First-principles data

La3V4O12 (P21/m) by r²SCAN => net magnetic moment 0.00 μB per atom
LiCrHP2O7 (P-1) by r2SCAN+U => density 2.94 g/cm³, energy above competing phases 74 meV/atom